Relaxed structures from a DFT study of a free-standing (111) film of 4 cation layers cut from brookite (Pbca) TiO2; indexed on a 9.2 × 5.4 × 5.1 Å cell, with 4 H2O taken up on each face per 74 Å² cell

They can include metastable forms, forms that only their symmetry keeps from distorting, and reference structures, such as a clean host or a free molecule. Many lattices were held, and may come from another functional. Learned potentials proposed many of the starting structures, and made any amorphous part.

A film (16 H, 72 O and 32 Ti atoms), relaxed in r2SCAN+rVV10:
120
Lattice="7.4735 0 0 -3.5117 9.8966 0 0 0 30.8" pbc="T T F"
H 5.749 1.641 7.023
H 0.837 2.65 6.992
O 0.59 3.458 7.455
O 6.438 1.477 7.675
H 3.277 9.778 7.824
H 1.403 3.82 7.918
O 3.21 8.788 7.944
H 4.921 4.651 7.96
H 2.236 8.68 8.015
O 4.934 3.717 8.214
H -0.193 8.728 8.477
H 3.564 0.812 8.77
O 0.642 9.127 8.761
O 2.993 1.595 9.005
Ti -0.805 2.857 8.975
O 4.948 6.671 9.004
O 2.314 4.405 9.051
O -0.452 4.663 9.649
O -2.151 9.437 9.635
Ti 3.644 3.274 9.684
Ti 4.068 8.13 9.768
O 2.329 7.11 9.917
O 0.365 1.975 10.064
Ti 1.252 5.583 10.054
O 5.384 2.259 10.241
O -0.092 7.009 10.359
Ti -1.732 5.951 10.459
Ti 1.057 8.511 10.553
O 2.726 9.508 10.634
Ti 1.962 0.917 10.696
O 4.333 4.656 10.916
O 2.785 2.695 11.279
Ti 6.491 1.296 11.437
O 4.776 7.394 11.382
O -0.069 9.834 11.394
O 1.46 5.02 11.736
O 0.8 0.644 12.201
Ti 3.236 4.2 12.443
O -0.583 2.939 12.544
O -1.175 5.682 12.493
O 1.381 8.04 12.486
O 5.425 0.934 12.984
Ti 0.181 4.483 13.151
O 3.428 5.975 13.268
Ti -2.297 6.992 13.253
Ti 0.475 9.566 13.375
O -1.167 8.479 13.493
O 4.351 3.332 13.588
O 1.871 3.605 13.757
O 3.833 8.41 13.809
Ti 2.216 7.281 13.959
Ti -2.503 9.849 14
O 2.784 0.985 14.088
Ti 5.969 2.399 14.279
O 0.792 6.044 14.372
O -0.701 4.033 14.794
O -0.074 1.292 14.856
Ti 2.988 2.679 14.926
O 1.289 8.826 14.86
O -2.075 6.373 15.109
O 4.766 2.009 15.686
Ti -0.298 5.702 15.869
O 2.764 7.088 15.939
O -2.109 9.453 15.936
O 3.391 4.349 16.001
O 1.898 2.338 16.423
Ti 4.195 5.982 16.516
O -0.094 7.396 16.707
Ti 0.475 1.1 16.837
Ti 1.682 8.43 16.795
O 0.82 4.776 17.038
O 2.82 9.868 16.987
O -1.661 5.05 17.207
O 0.347 9.799 17.302
Ti -1.296 8.712 17.42
Ti 4.988 1.39 17.542
O -0.738 2.406 17.528
Ti 2.509 3.899 17.644
O 4.739 7.448 17.811
O 1.309 0.342 18.309
O 3.865 2.699 18.302
O 3.274 5.442 18.251
Ti -0.546 4.182 18.352
O 1.89 7.737 18.594
O 1.231 3.362 19.059
O 5.387 0.988 19.413
Ti 3.673 7.085 19.358
O -0.753 8.445 19.401
O -0.095 5.687 19.516
O 5.831 3.726 19.879
Ti 0.727 7.464 20.098
O 3.925 8.771 20.161
Ti -1.879 9.767 20.243
Ti 4.422 2.43 20.336
O 2.782 1.372 20.437
O 4.779 6.123 20.554
Ti 1.438 2.798 20.741
O 2.324 6.406 20.73
O 0.361 1.271 20.878
Ti 6.095 0.251 21.027
O 3.141 3.718 21.144
Ti -0.954 5.108 21.111
O 1.329 8.841 21.16
O 0.376 3.976 21.744
O 5.216 1.711 21.79
Ti 3.494 5.524 21.819
O -0.303 6.786 21.789
H -0.874 7.569 22.025
O -1.465 9.151 22.035
H -0.629 9.55 22.319
O 5.229 4.665 22.58
H 5.242 3.731 22.835
H -3.059 9.597 22.781
H 1.29 4.557 22.88
O 3.44 9.49 22.852
H 3.373 8.499 22.972
O 3.723 6.905 23.119
O 2.104 4.917 23.342
H 1.858 5.724 23.808
H 4.412 6.741 23.771

A film (16 H, 72 O and 32 Ti atoms), relaxed in r2SCAN+rVV10:
120
Lattice="7.4735 0 0 -3.5117 9.8966 0 0 0 30.7" pbc="T T F"
H 5.76 1.636 7.024
H 0.847 2.647 6.986
O 0.601 3.455 7.45
O 6.451 1.472 7.673
H 3.287 9.78 7.817
H 1.415 3.816 7.911
O 3.223 8.788 7.936
H 4.935 4.647 7.953
H 2.249 8.678 8.008
O 4.948 3.713 8.209
H -0.179 8.726 8.47
H 3.575 0.806 8.769
O 0.656 9.125 8.754
O 3.007 1.592 9.002
Ti -0.791 2.854 8.973
O 2.328 4.401 9.046
O 4.963 6.671 8.996
O -0.438 4.662 9.643
O -2.138 9.438 9.632
Ti 3.658 3.267 9.676
Ti 4.084 8.134 9.756
O 2.343 7.108 9.909
Ti 1.268 5.582 10.046
O 0.38 1.974 10.062
O 5.398 2.257 10.238
Ti -1.718 5.948 10.449
O -0.078 7.007 10.351
Ti 1.071 8.508 10.546
O 2.74 9.506 10.627
Ti 1.974 0.918 10.703
O 4.346 4.655 10.909
O 2.799 2.693 11.275
Ti 6.507 1.291 11.435
O 4.79 7.394 11.374
O -0.055 9.831 11.388
O 1.473 5.018 11.729
O 0.813 0.644 12.201
Ti 3.251 4.202 12.434
O -0.571 2.939 12.541
O -1.161 5.682 12.485
O 1.394 8.038 12.477
O 5.438 0.934 12.979
Ti 0.195 4.486 13.143
Ti -2.288 6.997 13.234
O 3.44 5.976 13.258
Ti 0.487 9.565 13.368
O -1.155 8.478 13.491
O 4.363 3.333 13.583
O 1.883 3.605 13.75
O 3.845 8.41 13.803
Ti 2.228 7.282 13.952
Ti -2.487 9.844 14.02
O 2.798 0.986 14.084
Ti 5.986 2.4 14.271
O 0.8 6.044 14.366
O -0.688 4.034 14.787
O 1.301 8.825 14.848
O -0.063 1.298 14.857
Ti 3.004 2.682 14.915
O -2.065 6.369 15.098
O 4.777 2.013 15.683
Ti -0.302 5.706 15.854
O 2.771 7.086 15.927
O -2.104 9.459 15.936
O 3.398 4.35 15.993
O 1.919 2.339 16.424
Ti 4.212 5.995 16.51
O -0.093 7.398 16.692
Ti 0.485 1.111 16.845
Ti 1.676 8.418 16.792
O 0.83 4.784 17.032
O 2.825 9.872 16.99
O -1.65 5.049 17.204
O 0.355 9.8 17.288
Ti -1.305 8.699 17.439
Ti 5.017 1.365 17.514
O -0.725 2.406 17.529
Ti 2.482 3.913 17.609
O 4.741 7.45 17.787
O 3.28 5.44 18.239
O 1.322 0.345 18.313
O 3.879 2.713 18.317
Ti -0.53 4.217 18.38
O 1.878 7.73 18.563
O 1.234 3.362 19.048
O 5.363 0.997 19.412
Ti 3.656 7.025 19.365
O -0.745 8.44 19.399
O -0.087 5.692 19.503
O 5.843 3.71 19.901
Ti 0.749 7.355 20.076
Ti 4.372 2.502 20.209
O 3.918 8.781 20.152
Ti -1.833 9.759 20.246
O 2.806 1.366 20.449
O 4.82 6.141 20.495
Ti 1.427 2.793 20.736
O 2.362 6.419 20.693
Ti 6.13 0.125 20.918
O 0.375 1.27 20.862
O 3.16 3.725 21.086
O 1.331 8.831 21.135
Ti -1.021 5.078 21.226
O 5.221 1.701 21.824
O 0.384 3.945 21.763
O -0.26 6.763 21.794
Ti 3.63 5.504 21.888
H -0.821 7.546 22.037
O -1.464 9.141 22.043
H -0.638 9.546 22.344
H 5.7 2.302 22.41
O 5.211 4.741 22.515
H 1.324 4.586 22.804
O 3.414 9.536 22.827
H -3.085 9.638 22.759
H 3.343 8.546 22.967
O 3.72 6.967 23.118
O 2.125 4.971 23.278
H 1.86 5.789 23.712
H 4.474 6.91 23.714

A film (16 H, 72 O and 32 Ti atoms), relaxed in r2SCAN+rVV10:
120
Lattice="7.4735 0 0 -3.5117 9.8966 0 0 0 30.6" pbc="T T F"
H 5.762 1.642 7.025
H 0.848 2.65 6.997
O 0.602 3.458 7.461
O 6.45 1.478 7.678
H 3.29 9.781 7.827
H 1.416 3.818 7.924
O 3.222 8.79 7.948
H 4.932 4.655 7.968
H 2.247 8.685 8.021
O 4.946 3.72 8.22
H -0.178 8.728 8.477
H 3.574 0.807 8.779
O 0.655 9.129 8.764
O 3.006 1.594 9.011
Ti -0.794 2.858 8.98
O 4.96 6.671 9.008
O 2.327 4.403 9.058
O -2.14 9.438 9.642
Ti 3.657 3.267 9.687
O -0.439 4.663 9.654
Ti 4.082 8.132 9.77
O 2.341 7.109 9.918
O 0.379 1.976 10.069
Ti 1.265 5.582 10.055
O 5.396 2.258 10.244
O -0.081 7.008 10.358
Ti -1.72 5.952 10.462
Ti 1.068 8.508 10.558
O 2.738 9.508 10.636
Ti 1.97 0.919 10.709
O 4.347 4.655 10.921
O 2.798 2.695 11.286
Ti 6.508 1.291 11.439
O 4.789 7.394 11.386
O -0.058 9.834 11.397
O 1.472 5.021 11.74
O 0.811 0.648 12.209
Ti 3.25 4.203 12.443
O -0.574 2.946 12.549
O -1.161 5.686 12.496
O 1.39 8.037 12.482
O 5.436 0.938 12.983
Ti 0.195 4.501 13.155
O 3.439 5.977 13.267
Ti -2.292 6.998 13.257
Ti 0.478 9.575 13.373
O -1.157 8.481 13.5
O 4.36 3.341 13.599
O 1.88 3.607 13.762
O 3.845 8.41 13.813
Ti 2.221 7.279 13.957
Ti -2.487 9.849 14.028
O 2.799 0.991 14.098
Ti 5.991 2.407 14.259
O 0.797 6.04 14.382
O -0.684 4.031 14.8
O 1.299 8.825 14.847
O -0.062 1.307 14.862
Ti 2.995 2.703 14.937
O -2.061 6.354 15.108
O 4.78 2.015 15.684
Ti -0.314 5.693 15.879
O 2.773 7.079 15.93
O -2.105 9.467 15.941
O 3.386 4.34 16.015
O 1.912 2.348 16.449
Ti 4.204 5.953 16.52
O -0.094 7.397 16.695
Ti 0.484 1.125 16.849
Ti 1.679 8.406 16.777
O 2.823 9.878 16.977
O 0.83 4.781 17.069
O -1.643 5.037 17.225
O 0.352 9.805 17.282
Ti -1.307 8.698 17.434
Ti 5.021 1.351 17.467
O -0.716 2.408 17.552
Ti 2.438 3.91 17.682
O 4.748 7.452 17.773
O 3.296 5.436 18.246
O 1.318 0.354 18.32
O 3.882 2.698 18.309
Ti -0.522 4.206 18.436
O 1.874 7.748 18.539
O 1.248 3.386 19.143
Ti 3.675 7.068 19.348
O 5.375 0.999 19.405
O -0.756 8.456 19.397
O -0.117 5.715 19.521
O 5.832 3.725 19.946
Ti 0.752 7.354 20.05
Ti 4.393 2.468 20.137
O 3.885 8.819 20.112
Ti -1.823 9.787 20.221
O 2.817 1.347 20.479
O 4.83 6.249 20.533
O 2.352 6.421 20.609
Ti 6.112 0.117 20.92
O 0.347 1.278 20.897
Ti 1.394 2.784 20.911
O 3.189 3.754 21.022
O 1.311 8.842 21.12
Ti -1.003 5.128 21.291
O 0.38 4.008 21.801
Ti 3.591 5.403 21.76
O -0.194 6.799 21.819
O 5.185 1.706 21.863
O -1.609 9.057 22.038
H -0.766 7.579 22.055
H 5.792 2.321 22.301
O 5.19 4.819 22.536
H -1.012 9.616 22.551
H -3.101 9.226 22.676
O 3.39 9.378 22.822
H 3.143 2.178 22.897
O 2.175 2.207 22.987
H 1.75 6.267 23.042
H 3.018 8.521 23.079
O 2.668 6.017 23.23
H 1.983 2.926 23.603

A film (16 H, 72 O and 32 Ti atoms), relaxed in r2SCAN+rVV10:
120
Lattice="7.4735 0 0 -3.5117 9.8966 0 0 0 30.4" pbc="T T F"
H 0.5 4.997 7.001
O 0.341 3.258 7.066
H 1.258 2.968 7.171
O 0.655 5.914 7.348
H -0.186 6.385 7.291
O 6.414 0.924 7.521
H 5.663 0.342 7.799
H 7.228 0.454 7.784
O 4.995 3.508 7.779
H 4.291 6 8.139
H 3.748 0.257 8.31
O 0.731 9.292 8.34
Ti -0.895 2.884 8.392
H -1.629 9.001 8.364
O 2.872 1.614 8.611
O 2.414 4.401 8.641
O 4.878 6.637 8.573
O -2.362 9.376 8.876
Ti 3.745 3.149 9.108
O -0.521 4.548 9.394
Ti 1.261 5.524 9.401
O 2.322 7.119 9.388
O 0.34 1.936 9.664
Ti 3.911 8.083 9.672
O -0.153 7.007 9.832
O 5.331 2.174 9.863
Ti 0.941 8.525 10.017
Ti 1.996 1.169 10.229
Ti -1.639 5.819 10.187
O 2.759 9.459 10.221
O 4.348 4.643 10.467
O 2.782 2.655 10.892
O -0.146 9.778 10.885
Ti 6.514 1.35 10.977
O 4.805 7.404 11.019
O 1.455 5.011 11.209
O 0.802 0.595 11.755
Ti 3.246 4.267 11.963
O -1.176 5.69 12.05
O 1.386 8.041 12.002
O -0.575 2.946 12.094
O 5.408 0.933 12.537
Ti 0.271 4.508 12.671
O 3.42 5.975 12.817
Ti 0.497 9.577 12.873
Ti -2.286 7.023 12.973
O 4.344 3.357 13.131
O -1.154 8.469 13.075
O 1.867 3.619 13.298
O 3.849 8.387 13.388
Ti 1.018 0 13.499
Ti 2.188 7.298 13.492
O 2.785 0.99 13.621
Ti 5.986 2.437 13.783
O 0.782 6.034 13.907
O -0.684 4.033 14.331
O -0.064 1.299 14.39
O 1.283 8.81 14.38
Ti 2.99 2.695 14.462
O -2.067 6.343 14.698
O 4.763 2.016 15.204
Ti -0.285 5.643 15.454
O 2.757 7.062 15.494
O -2.101 9.443 15.497
O 3.38 4.317 15.561
O 1.918 2.309 15.99
Ti 4.159 5.918 16.115
O -0.084 7.366 16.26
Ti 1.676 8.397 16.326
Ti 0.487 1.055 16.375
O 2.801 9.868 16.486
O 0.828 4.726 16.605
O -1.646 5.001 16.771
O 0.332 9.792 16.821
Ti 4.96 1.372 16.974
Ti -1.311 8.678 16.968
O -0.724 2.384 17.074
Ti 2.481 3.82 17.258
O 4.755 7.424 17.356
O 3.273 5.413 17.789
O 1.274 0.288 17.874
O 3.894 2.686 17.861
Ti -0.539 4.095 17.928
O 1.896 7.759 18.123
O 1.258 3.35 18.692
O 5.396 0.951 18.861
Ti 3.668 7.059 18.911
O -0.084 5.689 19.027
O -0.684 8.449 18.995
O 5.864 3.692 19.469
Ti 0.753 7.209 19.57
O 3.916 8.754 19.73
Ti -1.8 9.717 19.785
O 2.819 1.317 19.939
Ti 4.384 2.454 19.894
O 4.834 6.136 20.028
O 2.349 6.373 20.189
Ti 6.192 0.337 20.299
O 0.364 1.253 20.437
Ti 1.477 2.797 20.465
O 3.198 3.723 20.679
Ti -1.049 5.072 20.785
O 1.486 8.788 20.918
O 5.226 1.599 21.263
O 0.413 4.026 21.315
O -0.208 6.762 21.318
H 0.743 9.144 21.427
Ti 3.669 5.614 21.479
H -0.749 7.54 21.593
O -1.551 9.116 21.617
H -2.305 8.621 21.994
O 5.221 4.863 22.121
H 2.908 7.773 22.11
H 2.014 0.975 22.372
H 1.373 4.65 22.408
O 3.663 7.233 22.405
O 2.001 1.951 22.484
H 2.9 2.201 22.733
O 2.179 5.036 22.87
H 1.888 5.786 23.399

A film (16 H, 72 O and 32 Ti atoms), relaxed in r2SCAN+rVV10:
120
Lattice="7.4735 0 0 -3.5117 9.8966 0 0 0 30.7" pbc="T T F"
H 0.826 2.399 7.004
O 0.513 3.182 7.469
H -0.318 6.173 7.632
O 0.608 6.395 7.797
O 6.522 0.967 7.928
H 1.312 3.614 7.913
H 0.626 7.371 7.876
H 5.738 0.403 8.109
O 4.958 3.43 8.139
H 7.277 0.49 8.347
H 3.758 0.134 8.644
O 0.716 9.164 8.692
H -1.657 9.093 8.76
Ti -0.98 2.906 8.937
O 2.894 1.601 9.01
O 2.264 4.336 8.954
O 4.942 6.762 9.042
O -2.389 9.467 9.271
Ti 3.689 3.196 9.471
O -0.521 4.622 9.614
Ti 1.24 5.575 9.826
O 2.315 7.127 9.789
Ti 3.958 8.027 9.992
O 0.342 1.972 10.097
O 5.356 2.241 10.27
Ti -1.727 5.934 10.444
O -0.116 7.007 10.369
Ti 0.961 8.543 10.486
Ti 2.002 1.182 10.615
O 2.741 9.494 10.579
O 4.301 4.674 10.815
O 2.787 2.676 11.27
O -0.144 9.797 11.277
Ti 6.545 1.276 11.414
O 4.77 7.415 11.43
O 1.442 5.016 11.586
O 0.79 0.595 12.156
Ti 3.256 4.276 12.348
O -1.204 5.679 12.45
O 1.414 8.07 12.422
O -0.571 2.954 12.506
O 5.412 0.939 12.933
Ti 0.221 4.544 13.049
O 3.42 5.982 13.219
Ti 0.493 9.575 13.319
Ti -2.265 6.99 13.356
O 4.345 3.364 13.518
O -1.148 8.47 13.467
O 1.871 3.641 13.681
O 3.857 8.39 13.807
Ti 2.209 7.306 13.918
Ti -2.493 9.879 13.92
O 2.78 1 14.021
Ti 6.004 2.453 14.18
O 0.786 6.051 14.312
O -0.681 4.047 14.737
O -0.059 1.304 14.791
Ti 2.973 2.721 14.835
O 1.283 8.825 14.798
O -2.061 6.352 15.103
O 4.764 2.025 15.594
Ti -0.27 5.656 15.862
O 2.762 7.073 15.907
O -2.091 9.449 15.9
O 3.383 4.33 15.961
O 1.917 2.326 16.385
Ti 4.172 5.924 16.518
O -0.077 7.377 16.677
Ti 0.494 1.071 16.78
Ti 1.684 8.395 16.778
O 2.808 9.883 16.891
O 0.832 4.736 17.017
O -1.643 5.012 17.18
O 0.339 9.803 17.231
Ti 4.968 1.387 17.342
Ti -1.303 8.699 17.378
O -0.718 2.395 17.479
Ti 2.48 3.833 17.649
O 4.764 7.438 17.765
O 3.906 2.697 18.248
O 3.273 5.423 18.192
O 1.288 0.306 18.275
Ti -0.554 4.101 18.35
O 1.913 7.782 18.542
O 1.26 3.36 19.113
O 5.407 0.962 19.268
Ti 3.631 7.101 19.284
O -0.085 5.7 19.428
O -0.665 8.476 19.421
O 5.875 3.702 19.883
Ti 0.7 7.194 20.082
O 3.923 8.779 20.119
Ti -1.77 9.729 20.213
O 2.818 1.369 20.329
Ti 4.428 2.442 20.253
O 4.821 6.135 20.427
O 2.36 6.404 20.6
Ti 6.217 0.35 20.706
O 0.387 1.25 20.911
Ti 1.462 2.8 20.872
O 3.223 3.754 21.083
Ti -0.986 5.18 21.227
O 1.58 8.805 21.426
O 5.231 1.614 21.655
O 0.438 4.04 21.745
O -0.191 6.775 21.688
Ti 3.682 5.47 21.76
H 0.848 9.178 21.938
O -1.525 9.107 22.005
H -1.055 8.241 22.053
H 2.898 7.886 22.35
O 5.218 4.947 22.559
H 4.437 7.972 22.589
H 2.085 1.005 22.823
H 1.391 4.761 22.787
O 3.652 7.409 22.769
O 2.1 1.98 22.903
H 3.026 2.204 23.066
O 2.19 5.193 23.23
H 1.878 5.975 23.696

A film (16 H, 72 O and 32 Ti atoms), relaxed in r2SCAN+rVV10:
120
Lattice="7.4735 0 0 -3.5117 9.8966 0 0 0 30.9" pbc="T T F"
H 0.809 2.582 6.987
O 0.519 3.33 7.519
H -0.198 6.159 7.661
O 0.7 6.409 7.911
O 6.512 1.129 7.983
H 1.326 3.714 7.98
H 0.687 7.386 8.023
H -0.206 0.589 8.277
O 4.953 3.497 8.268
H 1.493 9.633 8.4
H 3.45 0.82 8.797
O 0.74 9.139 8.777
Ti -0.969 2.748 8.911
H -1.55 9.11 8.969
O 2.91 1.598 9.071
O 2.287 4.334 9.075
O 4.947 6.76 9.132
O -2.293 9.467 9.477
Ti 3.749 3.289 9.606
O -0.499 4.636 9.713
Ti 1.222 5.56 9.93
O 2.336 7.106 9.959
Ti 3.983 8.023 10.098
O 0.352 1.988 10.202
O 5.341 2.224 10.363
Ti -1.686 5.905 10.501
O -0.118 7.042 10.455
Ti 0.992 8.535 10.609
O 2.747 9.503 10.665
Ti 1.943 1.15 10.818
O 4.309 4.666 10.924
O 2.785 2.669 11.363
O -0.125 9.808 11.402
Ti 6.506 1.305 11.485
O 4.777 7.406 11.534
O 1.44 5.006 11.702
O 0.805 0.602 12.267
Ti 3.236 4.256 12.465
O -1.194 5.672 12.534
O 1.423 8.071 12.521
O -0.575 2.946 12.607
O 5.417 0.935 13.04
Ti 0.218 4.535 13.139
O 3.422 5.973 13.319
Ti -2.258 6.98 13.43
Ti 0.491 9.587 13.411
O 4.344 3.356 13.622
O -1.145 8.464 13.572
O 1.871 3.63 13.79
O 3.859 8.388 13.904
Ti 2.211 7.292 14.014
O 2.787 0.994 14.132
Ti -2.49 9.853 14.063
Ti 6.003 2.443 14.288
O 0.785 6.048 14.406
O -0.682 4.042 14.837
O -0.061 1.299 14.9
O 1.287 8.818 14.898
Ti 2.98 2.717 14.953
O -2.065 6.344 15.193
O 4.767 2.027 15.708
Ti -0.279 5.652 15.947
O 2.762 7.071 15.999
O -2.096 9.449 16.001
O 3.383 4.328 16.063
O 1.917 2.322 16.494
Ti 4.172 5.926 16.612
O -0.085 7.376 16.768
Ti 1.68 8.414 16.837
Ti 0.49 1.078 16.886
O 2.805 9.879 16.996
O 0.83 4.74 17.11
O -1.643 5.013 17.278
O 0.336 9.802 17.329
Ti 4.959 1.39 17.471
Ti -1.301 8.679 17.489
O -0.72 2.396 17.581
Ti 2.484 3.835 17.761
O 4.758 7.434 17.86
O 3.277 5.424 18.293
O 1.278 0.298 18.379
O 3.895 2.698 18.366
Ti -0.535 4.114 18.435
O 1.897 7.768 18.633
O 1.262 3.364 19.198
O 5.398 0.964 19.366
Ti 3.67 7.065 19.415
O -0.083 5.701 19.537
O -0.686 8.458 19.497
O 5.867 3.704 19.977
Ti 0.758 7.219 20.081
O 3.916 8.763 20.235
Ti -1.802 9.732 20.291
O 2.82 1.328 20.446
Ti 4.388 2.464 20.399
O 4.834 6.146 20.537
O 2.35 6.382 20.697
Ti 6.192 0.347 20.802
O 0.365 1.264 20.941
Ti 1.48 2.81 20.97
O 3.2 3.734 21.187
Ti -1.047 5.081 21.294
O 1.483 8.799 21.422
O 5.228 1.609 21.768
O 0.415 4.036 21.825
O -0.208 6.772 21.828
H 0.74 9.156 21.93
Ti 3.671 5.622 21.988
H -0.748 7.549 22.103
O -1.55 9.128 22.123
H -2.303 8.633 22.5
O 5.223 4.873 22.631
H 2.908 7.781 22.622
H 2.016 0.985 22.878
H 1.376 4.656 22.921
O 3.663 7.241 22.916
O 2.002 1.961 22.989
H 2.901 2.212 23.24
O 2.183 5.041 23.382
H 1.894 5.79 23.913
